First-principles data

PET-OMat-S (machine-learned potential) run on Mn6SnGeC2 (P4/mmm, tetragonal), -4.5% (001) biaxial strain finished: strain-induced change in total energy = 62.02 meV per atom, average in-plane stress (tensile positive) = -22.32 GPa
DFT-r2SCAN run on Ga3As2Bi (I-4m2) finished: c44 = 43.91 GPa, VRH Poisson's ratio = 0.246, longitudinal wave speed cL in a polycrystal = 4.188 km/s, shear sound speed (polycrystalline) = 2.429 km/s, elastic-constant Debye temperature TD = 272.3 K
PBEsol0 run on InGaAs2 (Pmn21), on the lattice of InGaP2 finished: calculated lowest direct bandgap = 1.961 eV [experiment: unstrained Ga0.5In0.5As (alloy, F-43m): band gap 0.75 eV]
HSE06@PBE run on SnSSe, ultrathin sheet (remark: doubtful) finished: valence band maximum below the vacuum level = 6.88 eV